With r2SCAN, we obtain for tetragonal BaLaS$_{2}$F [P4/nmm, #129] (-0.5% biaxial strain in the (100) plane) a lowest ω$_{opt}$(Γ) (< 0 if imaginary) of 14.09 cm-1. With BEEF-vdW, we obtain for tetragonal B$_{5}$N$_{2}$P$_{2}$As [I$\bar{4}$m2, #119] (at 2.5 GPa) a lowest ω$_{opt}$(Γ) (< 0 if imaginary) of 164.1 cm-1. Calculations on orthorhombic Hf$_{3}$Mn$_{2}$In [Cmmm, #65] with r2SCAN (remark: doubtful: a missing or small moment may come from starting with too little spin, or none) yield a lowest ω$_{opt}$(Γ) (< 0 if imaginary) of 62.18 cm-1. Calculations on cubic aluminum nitride (AlN) [Fm$\bar{3}$m, #225] (-3% biaxial strain in the (110) plane) with r2SCAN yield a lowest ω$_{opt}$(Γ) (< 0 if imaginary) of 503.0 cm-1, an orientation-averaged phonon thermal conductivity at 300 K of 126.9 W/m·K and a κ$_{l}$,avg (300 K, no isotope scattering) of 127.1 W/m·K. When unstrained AlN (2H, P63mc) is measured, the thermal conductivity is 2.85 W/(cm K). With HSE06, we obtain for tetragonal LaCu$_{2}$HgSi [I4mm, #107] (on the lattice of LaZn2HgSi) a lowest ω$_{opt}$(Γ) (< 0 if imaginary) of 58.89 cm-1. With PBEsol, we obtain for tetragonal Mg$_{6}$NiPtPd$_{4}$ [I4/mmm, #139] (-1.6% uniaxial strain along [001]) a lowest ω$_{opt}$(Γ) (< 0 if imaginary) of 83.58 cm-1. With SOGGA11, we obtain for WRh2Cu [Pmmm] a lowest ω$_{opt}$(Γ) (< 0 if imaginary) of 86.42 cm-1. With PBEsol, we obtain for Zr3RhGa3Ge2 [P-62m] a lowest ω$_{opt}$(Γ) (< 0 if imaginary) of 60.07 cm-1. With SevenNet-0 (machine-learned potential), we obtain for tetragonal AgGaSnO$_{4}$ [I$\bar{4}$, #82] a lowest ω$_{opt}$(Γ) (< 0 if imaginary) of 55.85 cm-1. With PET-OMat-S+D3(BJ) (machine-learned potential), we obtain for β-selenium(IV) oxide [Pmc2$_{1}$, #26] (+1.6% biaxial strain in the (001) plane, other dimensions held) a lowest ω$_{opt}$(Γ) (< 0 if imaginary) of 16.75 cm-1. With WC, we obtain for TlHBr [Immm] a lowest ω$_{opt}$(Γ) (< 0 if imaginary) of -195.4 cm-1. Calculations on monoclinic NaLa$_{2}$TaO$_{6}$ [P2$_{1}$/c, #14] (+2% uniaxial strain along [100]) with r2SCAN yield a lowest ω$_{opt}$(Γ) (< 0 if imaginary) of 59.08 cm-1, a mean electronic dielectric constant ε$_{∞}$ of 4.198 and a long-wavelength index of refraction (isotropic average) of 2.049.